Computed values

Calculations on Rb2Se2 (#189) (ion: Rb, by: vacancy, directions: 1) with r²SCAN (on a learned potential's structures, which DFT didn't relax again where its forces were small, with any size correction from that potential's own relaxations) yield an E_m(V_Rb) along the lowest-barrier path of 0.35 eV.